Task: estimate the r2SCAN result for the (013) surface of Rb2AgNbS4 (Fddd).
Answer: surface energy per unit area 0.20 J m⁻²

Task: estimate the r²SCAN+rVV10 result for IrIn$_{16}$Ga$_{15}$Sb$_{32}$ (No. 44).
Answer: magnetization M 0.00 Bohr magnetons per atom

Task: estimate the r²SCAN+rVV10 result for ordered ZnTe$_{0.5}$Se$_{0.5}$ (No. 115).
Answer: bulk modulus K 59 GPa

Q: What does r2SCAN give for the (1 2 0) surface plane of Ba$_{5}$In$_{2}$Bi$_{6}$ (No. 55)?
A: The r2SCAN E$_{ads}$(H$_{2}$O, molecular) is -0.88 eV.